- RuNiSi, (001) film, about 10 Å thick (on the ordered crystal's own axes), with Pd for the outermost Ni: HISS DOS within ~0.2 eV of E_F 0.375 states/eV per atom
- Au-Cu compound Au5Cu (space group P4/mmm, No. 123), (110) face, d_slab = 4.0 Å: DFT-PBEsol DOS within ~0.2 eV of E_F 0.346 states/eV per atom
- SrPd4Bi2 (space group P42/mnm), (001) surface, 10.9 Å film: optB88-vdW DOS within ~0.2 eV of E_F 0.667 states/eV per atom
- MoGeSi (space group P4/nmm, No. 129): vdW-DF3-opt2 DOS within ~0.2 eV of E_F 0.135 states/eV per atom
- Ag5Cu4 (space group P-3m1): DFT-HSE06 DOS within ~0.2 eV of E_F 0.227 states/eV per atom
- rubidium tantalum chloride Rb2TaCl6 (space group Fm-3m, No. 225), (111) face, d_slab = 17.2 Å: DFT-r2SCAN DOS within ~0.2 eV of E_F 1.138 states/eV per atom
- Ir-Zn-Al compound Ir2ZnAl (space group Fm-3m, No. 225), (110) face, d_slab = 10.6 Å: DFT (LDA) (remark: doubtful) DOS within ~0.2 eV of E_F 0.527 states/eV per atom
- calcium nickel carbide Ca2NiC2 (space group P-3m1, No. 164), (010) face, d_slab = 4.4 Å: vdW-DF-C09 DOS within ~0.2 eV of E_F 0.594 states/eV per atom
- aluminum selenide Al5Se8, slab cut parallel to the (001) plane, ~10 Å thick: DFT (LDA) DOS within ~0.2 eV of E_F 0.356 states/eV per atom
- Mg-Zr-Ti compound MgZr2Ti (space group P4/mmm, No. 123), (110) face, d_slab = 4.3 Å: DFT-PBEsol (remark: doubtful) DOS within ~0.2 eV of E_F 1.259 states/eV per atom
- Sc-Ir-Cu compound Sc3Ir2Cu (space group Cmmm, No. 65), (100) face, d_slab = 6.8 Å: DFT (LDA) DOS within ~0.2 eV of E_F 0.638 states/eV per atom
- Fe-Pt-Ni compound FePt4Ni4 (space group I4/mmm, No. 139), (110) face, d_slab = 11.1 Å: WC DOS within ~0.2 eV of E_F 1.047 states/eV per atom, near-E_F spin polarization -48.62 %, largest on-site spin moment 2.970 μ_B
- La-Y-Ru-Cu compound LaYRuCu, slab cut parallel to the (110) plane, approx. thickness 7 Å, Ag instead of the outermost Cu: DFT-r2SCAN DOS within ~0.2 eV of E_F 0.683 states/eV per atom
- Ba-Sr-Au compound Ba2Sr6Au (space group Fm-3m, No. 225), (111) face, d_slab = 21.1 Å: DFT-PBEsol (remark: doubtful) DOS within ~0.2 eV of E_F 1.311 states/eV per atom
- Y-Co compound Y3Co2, slab cut parallel to the (0001) plane, approx. thickness 12 Å, La instead of the outermost Y: DFT-HSE06 DOS within ~0.2 eV of E_F 0.480 states/eV per atom
- magnesium iron germanide MgFe6Ge4 (space group R-3m, No. 166), (0001) face, d_slab = 6.5 Å: DFT-r2SCAN (remark: doubtful) DOS within ~0.2 eV of E_F 0.712 states/eV per atom, near-E_F spin polarization -20.95 %